DFT results

silicon dangling bond back-bonded to three N atoms with an Br atom added, near the interface of Si3N4 on the polar faces of GaN, a-Si3N4/GaN(000-1) N-face, interface 2, 1.0 Å into the a-Si3N4 | DFT-r2SCAN (remark: one site in one model; the site was built around H, so may be tight; a lower structure may be missing; the defect moves or rebonds away from this site; not checked against measurements) | passivation energy referenced to molecular Br2 (negative = exothermic, EF at mid-gap of GaN): -0.45 eV | passivation ΔE (exothermic negative) for reaction with HBr giving off 1/2 H2, Fermi level at gap center of GaN: 0.08 eV